First-principles data

| compound | case | method | remark | result |
|---|---|---|---|---|
| Si(100)-(2×1), OH + H on every dimer, non-alternating (all OH on the same side of the dimer row) | reaction O-H* + GaMe3 → O-GaMe2* + CH4 (first ligand exchange), in-plane supercell area 1.18 nm² | RPBE//r2SCAN+rVV10 | not checked against measurements; includes a rearrangement after desorption | desorption energy of the gaseous product -0.29 eV |
| OH-covered amorphous SiO2 (4.1 nm⁻²) | etch step (*O)3Si(OH) + H2O(g) + H2O(g) → (*O)2Si(OH)2 + *OH + H2O(g) (H2O breaking the Si-O back bond, with a second H2O as the proton's relay), starting geometry around one Si atom: Si-O bonds of 1.59, 1.61, 1.64 and 1.65 Å, in a cell of 1.45 nm² | ωB97M-V//r2SCAN+rVV10 | not checked against measurements; a better way to the gas may need less; one patch of a glass that a learned potential made; one site of one small amorphous model; the surface is metastable, as it has a lower form | product desorption energy 0.69 eV |